1. cubic HfZr2Zn (Fm-3m): WC density of states within about 0.2 eV of the Fermi level 1.207 states/eV per atom, mean Fermi velocity 2.910 10⁵ m/s
2. cubic KCaZrNbO6 (F-43m): DFT-PBEsol (remark: doubtful) hole mass (harmonic mean over directions) 1.374 m_e
3. rhombohedral LiBrF6 (R-3): PBE0@PBE theoretical band gap 5.77 eV
4. tetragonal SnSiC2 (P-4m2), (100) plane strained biaxially by -1%: DFT-PBEsol lattice constant c 4.671 Å, density 5.592 g/cm³, mean distance to the nearest neighbour 1.969 Å, shortest distance from Si to its first shell of neighbours 1.911 Å, longest distance from Si to its first shell of neighbours 1.924 Å, strain normal to the (100) plane 0.444 %
5. Au2In6Sn (P-3m1), P3m1 order with 33% unlike pairs: PET-MAD-S 1.6 (machine-learned potential) energy relative to the P-3m1 order with 33% unlike pairs 1.149 meV/atom
6. MnCrP2 (P-3m1): DFT-PBE net magnetic moment 0.33 μB/atom
7. SiSn (Pmma), +1.5% biaxial strain in the (001) plane: GFN1-xTB (tight binding) lowest optical phonon at the zone centre (negative if imaginary) 18.62 cm⁻¹
8. Sn2SSe (Pmm2): DFT-PBEsol longest distance from S to its first shell of neighbours 3.090 Å